{"formula": "NH₂/NH-terminated amorphous Si₃N₄ (4.3 NH₂/nm², 4.3 NH/nm²)", "case": "reaction [C2H3O2]* + Ru(dmbd)(CO)3 → [C2H3O2]Ru(dmbd)(CO)2* + CO (Ru(dmbd)(CO)3 = tricarbonyl(2,3-dimethylbutadiene)ruthenium) at a full inhibitor layer of acetic acid (bound by AcOH + NH2* → C2H3O2* + NH3; 4.3 per nm²), less one molecule per cell,, A = 1.16 nm² per cell", "xc": "rev-vdW-DF2//r2SCAN+rVV10", "remark": "not checked against measurements; its edge-sharing tetrahedra may be unusually reactive; one patch of a glass that a learned potential made; the slab has a lower form", "reaction energy to the adsorbed products, relative to the separated reactants [eV]": 0.82, "reaction energy including product desorption, relative to the separated reactants [eV]": 1.06}